{"formula": "Ta3Ga2", "sg": "P4/mbm", "case": "along: 1 0 0", "xc": "DFT-r2SCAN", "ideal tensile strength [GPa]": 24.0, "tensile strain at the peak stress [%]": 16}
{"formula": "vacancy-ordered double perovskite Cs2WCl6", "sg": "Fm-3m", "case": "along: 1 1 0", "xc": "DFT-r2SCAN", "ideal tensile strength [GPa]": 1.37, "tensile strain at the peak stress [%]": 24}